Computed values

formula & case & method & remark & result \\
\hline
vacant O site near the boundary between Al2O3 and Al0.25Ga0.75N(0001) & Al2O3/Al0.25Ga0.75N interface #1 (Ga-polar, (0001)), 3.6 Å on the amorphous Al2O3 side, bonded to 3 Al & DFT-HSE06 & one site in one model; a metastable level; includes a wider rearrangement of the stack; not converged with the cell's size; this method missed its lab check & transition level above valence band of Al0.25Ga0.75N (+1/0) 3.03 eV; transition level below conduction band of Al0.25Ga0.75N (+1/0) 0.69 eV; transition level above valence band of amorphous Al2O3 (+1/0) 3.54 eV; transition level below conduction band of amorphous Al2O3 (+1/0) 1.90 eV \\
N vacancy near the Si3N4/Al0.25Ga0.75N interface, polar faces of Al0.25Ga0.75N & Si3N4/Al0.25Ga0.75N interface #2 (N-polar, (000-1)), 1.8 Å on the amorphous Si3N4 side, bonded to 3 Si & TASK & one site in one model; a metastable level in HSE06; the glass itself may hold the carrier; the carrier is trapped on other atoms nearby; the same calculation in HSE06 missed its lab check & transition level above valence band of Al0.25Ga0.75N (+1/0) 3.25 eV \\